Simulation summary

compound & space group & theory & E(VB) − E(VB−1) [eV] \\
\hline
magnesium oxide & #186 & DFT-r2SCAN & 0.03 \\
Ti₄Sc₂Ba₆O₁₇ & #194 & DFT-r2SCAN & 0.00 \\
Pa₂O₃Br₄ & #12 & r2SCAN+rVV10 & 0.33 \\
CdNa₂Br₂Cl₂ & #65 & r2SCAN+rVV10 & 0.47 \\
Pb₃Fr₂O₆ & #12 & DFT-r2SCAN & 1.07 \\
vacancy-ordered double perovskite cesium tellurium bromide & #225 & r2SCAN+rVV10 & 0.47 \\
C15H18N2O & P-1 & r2SCAN+rVV10 & 0.04 \\
C₁₆H₁₂BrN & #5 & r2SCAN+rVV10 & 0.01 \\
Cs2SrH2F2 & I4/mmm & r2SCAN+rVV10 & 0.00 \\
ZrBaLi₂S₄ & #121 & DFT-r2SCAN & 0.31 \\
Mg₄KSb₃ & #123 & r2SCAN+rVV10 & 0.18 \\
potassium silver carbonate & #54 & DFT-r2SCAN & 0.00 \\
ordered TlI₀.₈Cl₀.₂ & #79 & r2SCAN+rVV10 & 0.20 \\
TmTl₂RbCl₆ & #148 & r2SCAN+rVV10 & 0.15 \\
Sr2MgZrS5 & Cmc21 & DFT-r2SCAN & 0.06 \\
Tl3BiSb2Te6 & C2/m & r2SCAN+rVV10 & 0.78 \\
Ag₂RbCsBr₄ & #123 & r2SCAN+rVV10 & 0.01 \\
InBr & I41/amd & r2SCAN+rVV10 & 0.76 \\
ZnBa₂S₂F₂ & #115 & DFT-r2SCAN & 0.00 \\
Bi₂Ba₂Si₄O₁₃ & #15 & DFT-r2SCAN & 0.00 \\
Bi₅O₇I & #73 & r2SCAN+rVV10 & 0.02 \\
NaCuH3 & P-1 & DFT-r2SCAN & 0.13 \\
TiMg₂CeN₄ & #31 & DFT-r2SCAN & 0.01 \\
ScPbNaCl₆ & #163 & r2SCAN+rVV10 & 0.00 \\